rutile GeO2, +2% biaxial strain in the (001) plane, other dimensions held
functional: PET-OMat-S (machine-learned potential)
strain energy Es: 8.526 meV per atom
⟨σ∥⟩ (tension positive): 6.496 GPa

Bi5SbTe6 in P3m1, +0.75% biaxial strain in the (0001) plane
functional: PBE+D3(BJ)
strain energy Es: 0.682 meV per atom
⟨σ∥⟩ (tension positive): 0.462 GPa

Mg5ZnO6 in Cmmm, -1% biaxial strain in the (001) plane
functional: rigid-ion Morse (force field)
strain energy Es: 2.027 meV per atom
⟨σ∥⟩ (tension positive): -3.528 GPa

Mo6PtAl in P-4m2, +3% uniaxial strain along [100], other dimensions held
functional: EAM (force field)
strain energy Es: 17.73 meV per atom
uniaxial stress (tension positive): 11.44 GPa

HfZrO4 in P-4m2, -0.8% uniaxial strain along [110]
functional: MACE-MPA-0 (machine-learned potential)
strain energy Es: 0.973 meV per atom
uniaxial stress (tension positive): -3.364 GPa

Li2PdO2 in Immm, +3% biaxial strain in the (100) plane
functional: PET-OMat-S (machine-learned potential)
strain energy Es: 8.877 meV per atom
⟨σ∥⟩ (tension positive): 4.278 GPa

tetragonal ZrO2, +1% uniaxial strain along [100]
functional: rigid-ion Morse (force field)
remark: doubtful: this method may have relaxed the cell to another structure than the given one
strain energy Es: 1.154 meV per atom
uniaxial stress (tension positive): 3.321 GPa

Mn5FeSn2 in Amm2, +2.4% biaxial strain in the (010) plane
functional: PET-OMat-S (machine-learned potential)
strain energy Es: 10.75 meV per atom
⟨σ∥⟩ (tension positive): 4.883 GPa